Formula; System; Functional; Remark; Result
α-cristobalite SiO2(101) surface with 4.9 single silanol groups per nm²; "C atom (in C6H17N3Zr; bonded to 3 H and N; one of 5 alike) of the adsorbed product of the step O-Zr(NMe2)3* + O → O-Zr(NMe2)2(NMeCH2)* + OH (earlier: Zr(NMe2)4 binds at O-H and loses NMe2 as HNMe2), at a coverage of 0.61/nm²"; r2SCAN on r2SCAN+rVV10 geometries; the product may have lower forms; "Bader charge of C (ground state) 0.39 e; Bader charge of C (with the core hole, counting its charge) -0.75 e; adsorbate's gain of Bader electrons with the core hole (which overstates the charge transfer) 0.08; range of the initial-state C 1s shifts over the like atoms (highest less lowest) 0.31 eV"
Br/Si(100)-(2×1) (1 ML, one Br per dimer atom); "C atom (in C2H6Ga; bonded to 3 H and Ga; one of 2 alike) of reacted GaMe3 (split into C2H6BrGa (with Br from the slab, with no bond to the surface) and CH3 (on Si)), at a coverage of 0.85/nm²"; r2SCAN on r2SCAN+rVV10 geometries; other products may be lower; "Bader charge of C (ground state) -0.43 e; Bader charge of C (with the core hole, counting its charge) -1.24 e; adsorbate's gain of Bader electrons with the core hole (which overstates the charge transfer) 0.21"
diamond(111), with one H on each top C atom; "surface C atom (bonded to 3 C, and to Hf of the adsorbate; 0.1 Å above the adsorbate-free surface's top heavy atom) beside the adsorbed product of the step C-H* + Hf(NMe2)4 → C-Hf(NMe2)3* + HNMe2, coverage 1.14 per nm²"; r2SCAN on r2SCAN+rVV10 geometries; the product may have lower forms; "Bader charge of C (ground state) -0.40 e; Bader charge of C (with the core hole, counting its charge) -1.08 e"
bare cubic TaN(100), distorted; "C atom (bonded to 3 H and C; one of 6 alike) of intact adsorbed W(NtBu)2(NMe2)2, coverage 0.65 per nm²"; r2SCAN on r2SCAN+rVV10 geometries; "the thin slab distorts; the surface is metastable, as it has a lower form; at best metastable, as a reacted form is lower; a bond of the surface opens; the hole is probably overscreened in this small cell; a charge-transfer final state, so the main line may lie higher"; "Bader charge of C (with the core hole, counting its charge) -1.10 e; adsorbate's gain of Bader electrons with the core hole (which overstates the charge transfer) 0.76"